Task: estimate the r2SCAN with HSE06 band edges result for a substitutional Zr impurity at the Y site in Y2OS2 [P2_1/c, No. 14] (site 4e at 0.08 0.14 0.32) (remark: further charges may be stable).
Answer: unpaired-electron count n_unp at a net charge of +1 0.00 and unpaired-electron count n_unp at a net charge of 0 1

Q: What does r2SCAN+rVV10 with HSE06 band edges give for a substitutional N impurity at the Se site in GaSe (gallium selenide) [C2/m, No. 12] (site 4i at 0.34 0 0.32)?
A: The unpaired-electron count n_unp at a net charge of 0 is 1 and the unpaired-electron count n_unp at a net charge of -1 is 0.00.

Q: What does r2SCAN with HSE06 band edges give for Be vacancy in Be2GeSiAs4 [I-4] (site 2a at 0 0 0) (remark: further charges may be stable)?
A: The unpaired-electron count n_unp at a net charge of -1 is 1 and the unpaired-electron count n_unp at a net charge of -2 is 0.00.

Q: What does r2SCAN with HSE06 band edges give for a substitutional K impurity at the Ba site in ordered Ba0.5Sr0.5ZnOSe [P3m1, No. 156] (remark: further charges may be stable)?
A: The unpaired-electron count n_unp at a net charge of 0 is 1 and the unpaired-electron count n_unp at a net charge of -1 is 0.00.

Task: estimate the r2SCAN+rVV10 with HSE06 band edges result for interstitial As in InGa2As3 [Cc, No. 9].
Answer: unpaired-electron count n_unp at a net charge of +1 0.00 and unpaired-electron count n_unp at a net charge of 0 1

Q: What does r2SCAN with HSE06 band edges give for Ca on Zr's site in orthorhombic CaZrO3 [Pnma] (remark: further charges may be stable)?
A: The unpaired-electron count n_unp at a net charge of +2 is 0.00, the unpaired-electron count n_unp at a net charge of -1 is 1 and the unpaired-electron count n_unp at a net charge of -2 is 0.00.

Task: estimate the r2SCAN with HSE06 band edges result for antisite Zr on the Ba sublattice in ordered BaZr0.5Ti0.5O3 [Fm-3m, No. 225] (remark: further charges may be stable).
Answer: unpaired-electron count n_unp at a net charge of +2 0.00 and unpaired-electron count n_unp at a net charge of +1 1

Q: What does r2SCAN with HSE06 band edges give for interstitial Sc in Sc2In4O9 [P-3c1, No. 165] (remark: further charges may be stable)?
A: The unpaired-electron count n_unp at a net charge of +3 is 0.00 and the unpaired-electron count n_unp at a net charge of +2 is 1.

Q: What does r2SCAN with HSE06 band edges give for In on S's site in CaIn2S4 [Cccm] (site 8l at 0.21 0.93 0) (remark: further charges may be stable)?
A: The unpaired-electron count n_unp at a net charge of +3 is 0.00, the unpaired-electron count n_unp at a net charge of +1 is 0.00, the unpaired-electron count n_unp at a net charge of 0 is 1, the unpaired-electron count n_unp at a net charge of -1 is 0.00 and the unpaired-electron count n_unp at a net charge of -3 is 0.00.

Q: What does r2SCAN+rVV10 with HSE06 band edges give for a S monovacancy in Sr3TeS2 [Immm, No. 71] (remark: further charges may be stable)?
A: The unpaired-electron count n_unp at a net charge of +2 is 0.00, the unpaired-electron count n_unp at a net charge of +1 is 1 and the unpaired-electron count n_unp at a net charge of 0 is 0.00.

Task: estimate the r2SCAN with HSE06 band edges result for Cu in an interstitial position in MoO3 (molybdenum(VI) oxide) [P6_3/m, No. 176] (remark: further charges may be stable).
Answer: unpaired-electron count n_unp at a net charge of +3 2, unpaired-electron count n_unp at a net charge of +2 1, unpaired-electron count n_unp at a net charge of +1 0.00 and unpaired-electron count n_unp at a net charge of 0 1

Q: What does r2SCAN with HSE06 band edges give for a substitutional Br impurity at the Se site in TlPt2Se3 [P-3m1, No. 164] (remark: further charges may be stable)?
A: The unpaired-electron count n_unp at a net charge of +1 is 0.00 and the unpaired-electron count n_unp at a net charge of 0 is 1.

Task: estimate the r2SCAN+rVV10 with HSE06 band edges result for interstitial Sb in SrMg2Sb2 [P-3m1, No. 164] (remark: further charges may be stable).
Answer: unpaired-electron count n_unp at a net charge of +3 0.00, unpaired-electron count n_unp at a net charge of +2 1 and unpaired-electron count n_unp at a net charge of -1 0.00

Task: estimate the r2SCAN with HSE06 band edges result for a substitutional Se impurity at the Sb site in Hf2ZrPt4Sb4 [I-42m, No. 121] (site 4c at 0 0.5 0) (remark: further charges may be stable).
Answer: unpaired-electron count n_unp at a net charge of +1 0.00 and unpaired-electron count n_unp at a net charge of 0 1

Task: estimate the r2SCAN with HSE06 band edges result for a substitutional Cd impurity at the Cu site in Cu2O (copper(I) oxide) [Pn-3m, No. 224].
Answer: unpaired-electron count n_unp at a net charge of +1 0.00, unpaired-electron count n_unp at a net charge of 0 1 and unpaired-electron count n_unp at a net charge of -1 0.00

Q: What does r2SCAN with HSE06 band edges give for a substitutional Cl impurity at the O site in Ba2Sn3O8 [C2/m, No. 12] (site 4i at 0.4 0 0.52) (remark: further charges may be stable)?
A: The unpaired-electron count n_unp at a net charge of +1 is 0.00 and the unpaired-electron count n_unp at a net charge of 0 is 1.